Simulation summary

(2×2) oxygen-covered Ru(0001) surface (¼ ML in threefold hcp sites), reaction MoCl5 → MoCl4* + Cl* at a full inhibitor layer of (dimethylamino)trimethylsilane (bound by SiMe3(NMe2) → SiC3H9* + C2H6N*; 1.1 per nm²), less one molecule per cell,, supercell area of 1.76 nm² by rev-vdW-DF2//r2SCAN+rVV10 (remark: not checked against measurements; an unconfirmed saddle; other bonds change too) => transition-state energy (relative to the separated reactants) -3.58 eV, activation barrier (from the adsorbed state) 0.34 eV, shift of the transition-state energy by the inhibitor (inhibited less uninhibited surface, each at its best site) -0.10 eV